Calculated properties

formula; space group; system; method; remark; result
Ga on Si's site near the interface of amorphous SiO2 on amorphous InGaZnO4; -; 0.1 Å into the amorphous SiO2 from interface 1, at a site bonded to 4 O; HISS; "one site in one model; the same calculation in HSE06 missed its lab check"; (0/-1) charge transition level above the a-InGaZnO₄ VBM 1.48 eV
clean (1̄11) face of ZrO₂ in the monoclinic phase; -; "C atom (in C2H6N; bonded to 3 H and N; C-N 1.44 Å) of reacted Zr(NMe2)4 (split into C6H18N3Zr (on O and Zr) and C2H6N (on Zr)), at a coverage of 0.75/nm²"; PBEsol ΔSCF on r²SCAN+rVV10 geometries; "not checked against measurements; other products may be lower"; ΔEB C 1s relative to Zr(NMe2)4 in the gas phase, C with 3 H and N neighbours, averaged over 8 atoms -0.80 eV
fluorinated (1̄11) facet of m-HfO₂ carrying 18.3 F per square nanometre; -; "reaction Hf(CH3COO)2* + 2 F* → Hf vacancy + HfF2(CH3COO)2(g) at a top Hf atom (originally bonded to 6 F; already out on the surface, 6.3 Å from its lattice site), after surface restructuring, in a cell of 1.31 nm²"; HSE06-D3(BJ)//r²SCAN+rVV10; "not checked against measurements; the surface has many rebuilt forms, and lower ones may exist; the surface is metastable, as it has a lower form"; ΔE_des of the etch product 3.49 eV
α-cristobalite SiO₂(101) with a single-silanol density of 4.9 nm⁻²; -; "band of the bend of OH bonded to Si (mixed with the Si-O stretch of OH bonded to Si; motion of the slab's own bonds; the 3rd highest in wavenumber of 3 such; one mode per cell) at the reacting site before the step B-O-H* + HfCl4 → B-O-HfCl3* + HCl (earlier: BCl3 binds at O-H and loses Cl as HCl, then H2O replaces the grafted group's Cl with OH, releasing HCl (twice)), in-plane cell area of 1.6 nm²"; PBEsol; such values missed their lab check in r2SCAN+rVV10; harmonic frequency 867 cm⁻¹
B4 zinc(II) oxide; -; defect pair of Ag incorporated on the Zn sublattice and Na incorporated on the Zn sublattice, charge 0, spin 1, about Cs symmetry, nucleus: Na with 4 O at 2.17 to 2.24 Å, part of the defect, 3.2 Å from the atom with the most spin; PBEsol on HSE06 geometries; -; "²³Na quadrupolar coupling constant CQ 1.36 MHz; site spin magnetisation (Voronoi-cell integration) 0.002 electrons"
clean W(110); -; one impact of a neutral 50 eV Ar atom, at normal incidence, aiming point 0.1 Å from the center of the largest gap between surface atoms, line of incidence 1.57 and 1.73 Å from two surface W atoms, substrate at 0 K, depths relative to the highest substrate atom, positive into the substrate; r²SCAN molecular dynamics; one trajectory, not a mean; instantaneous penetration depth of the projectile at 141.6 fs -4.49 Å
GaAlAs2 (P-4m2) with Cd on 3.12% of the Ga sites (3.4×10²⁰ cm⁻³); -; ordered alloy, periodic array of neutral dopants, at the undoped r2SCAN lattice, no spin-orbit coupling; r2SCAN; not checked against measurements; "Fermi level position below the valence band maximum 0.114 eV; E_CBM − EF 1.522 eV"
Si–N bond cleavage by H₃PO₄ at SiF₂-NH in the SiF₂NH(SiH₂NH) ring (silicon nitride cluster model) in aqueous solution; -; explicit solvation by 3 further H2O, 1 mol dm⁻³ etchant, by an associative mechanism; ωB97M-V/C-PCM//B3LYP-D4; this method missed its lab check; "free energy of the pre-reaction complex with respect to the isolated reactants at 25 °C 27.8 kJ/mol; free-energy difference at 25 °C (first intermediate, an adduct, minus separated reactants) 21.7 kJ/mol; Gibbs free energy of TS2 (2 H transfers) relative to the separated reactants at 25 °C 29.3 kJ/mol; Gibbs free energy of the second intermediate (adduct) relative to the separated reactants at 25 °C -56.7 kJ/mol; free energy of the H-transfer transition state TS3 relative to the isolated reactants at 25 °C -32.6 kJ/mol; Gibbs free energy change for forming the third intermediate (adduct) from the isolated reactants at 25 °C -31.5 kJ/mol"
amorphous phase of SrTiO₃; -; reaction Sr-O + HCl → Sr-Cl + H-O of one molecule with one Sr-O bond, at one typical 2.48 Å bond of the attacked SrO6 unit, leaving-group O attached to 1 Ti and 3 Sr, its other bonds at 99°, 110° and 149° to this one; PBE0-D3(BJ) on r²SCAN+rVV10 geometries; "the same calculation in r2SCAN+rVV10 missed its lab check on reaction energies; a learned potential made the glass; other bonds change too; the search is unsure in glasses with a metal; the molecule falls apart with no barrier; the attacked bond doesn't fully break"; energy of the product minus that of the free molecule plus the empty glass -0.41 eV
GaAs (gallium(III) arsenide); F4̄3m, no. 216; substitutional N on the As site at a perfect screw dislocation, Burgers vector 1/2⟨110⟩, line along ⟨110⟩, core structure: glide set, reconstructed with a double period, one defect per 16.0 Å of line; r2SCAN; not checked against measurements; charge transition level ε(0/-2) at the dislocation core, relative to the bulk VBM 0.51 eV
gaseous P(vinyl)3; -; name: trivinylphosphine; binary-encounter-Bethe (BEB) theory on G0W0 levels//ωB97X-D3(BJ); not checked against measurements; "rate coefficient for ionization by electron impact (Maxwell–Boltzmann distribution, k_BT_e = 2 eV) 7.5e-16 m³/s; rate coefficient for ionization by electron impact (Maxwell–Boltzmann distribution, k_BT_e = 3 eV) 5.3e-15 m³/s; rate coefficient for ionization by electron impact (Maxwell–Boltzmann distribution, k_BT_e = 5 eV) 3.1e-14 m³/s; rate coefficient for ionization by electron impact (Maxwell–Boltzmann distribution, k_BT_e = 10 eV) 1.5e-13 m³/s"
non-crystalline In-Ga oxide of metal composition In:Ga = 1:2; -; "Ga atom (bonded to 4 O; 3.57 Å from the defect) at interstitial H (charge -1; as H on metal; nearest metals Ga at 1.5 Å, Ga at 2.5 Å, Ga at 3.0 Å, Ga at 3.1 Å and Ga at 3.3 Å)"; LAK on r²SCAN geometries; "such values missed their lab check; a learned potential made the glass; usually not the lowest form at this charge"; C_Q(⁷¹Ga) -15.6 MHz